Computed values

ordered KNi₂Te₁.₅Se₀.₅ in Amm2 | LDA (remark: doubtful: it includes the strain energy of another functional's geometry) | mixing enthalpy with respect to I4/mmm KNi₂Te₂ and I4/mmm KNi₂Se₂ 2.261 meV/atom
KNi₂TeSe in Cmcm | GGA-PBEsol (remark: doubtful: the cell and its end members may not have kept one structure) | mixing enthalpy with respect to I4/mmm KNi₂Te₂ and I4/mmm KNi₂Se₂ -2.251 meV/atom